ωB97X-D3(BJ) predicts that gaseous Ir(CO)(CNMe) (name: carbonyl(methyl isocyanide)iridium) has a shortest Ir-C distance (center to ligand) of 1.884 Å, a longest Ir-C distance (center to ligand) of 1.988 Å and a C-Ir-C angle of 180 degrees.
ωB97X-D3(BJ) gives gaseous IrCp(SMe2)⁻ (doublet, anion of: (cyclopentadienyl)(dimethyl sulfide)iridium) a shortest Ir-C distance (center to ligand) of 2.244 Å, a longest Ir-C distance (center to ligand) of 2.298 Å, a Ir-S distance of 2.137 Å and a Cp-Ir-S angle of 161 degrees.
ωB97X-D3(BJ) predicts that gaseous IrCp⁺ (doublet, cation of: (cyclopentadienyl)iridium) has a shortest Ir-C distance (center to ligand) of 2.105 Å and a longest Ir-C distance (center to ligand) of 2.189 Å.
PBE0-D3(BJ) predicts that gaseous Ir(CO)3 has a shortest Ir-C distance (centre to ligand) of 1.842 Å, a longest Ir-C distance (centre to ligand) of 1.917 Å, an intrinsic atomic orbital charge on the central Ir of 0.28 e and a Bader charge on the central Ir of 0.41 e.
ωB97X-D3(BJ) predicts that gaseous IrCp(CO)(PMe3)⁻ (doublet, anion of: carbonyl(cyclopentadienyl)(trimethylphosphine)iridium) (remark: the ion is at best metastable) has a shortest Ir-C distance (center to ligand) of 1.824 Å, a longest Ir-C distance (center to ligand) of 2.947 Å, a Ir-P distance of 2.177 Å, a C-Ir-Cp angle of 138 degrees, a C-Ir-P angle of 96 degrees and a Cp-Ir-P angle of 126 degrees.
ωB97X-D3(BJ) predicts that gaseous Ir(C5Me5)(C2H4)2 (name: bis(ethylene)(pentamethylcyclopentadienyl)iridium) has a shortest Ir-C distance (center to ligand) of 2.095 Å, a longest Ir-C distance (center to ligand) of 2.254 Å, a C2H4-Ir-C2H4 angle of 95 degrees, a smallest C2H4-Ir-C5Me5 angle of 132 degrees and a largest C2H4-Ir-C5Me5 angle of 133 degrees.
ωB97X-D3(BJ) gives gaseous Ir(C4H6) (name: (butadiene)iridium) a shortest Ir-C distance (center to ligand) of 2.024 Å and a longest Ir-C distance (center to ligand) of 2.210 Å.
ωB97X-D3(BJ) gives gaseous IrMe(CO) (name: carbonyl(methyl)iridium) a shortest Ir-C distance (center to ligand) of 1.765 Å, a longest Ir-C distance (center to ligand) of 1.986 Å and a C-Ir-C angle of 96 degrees.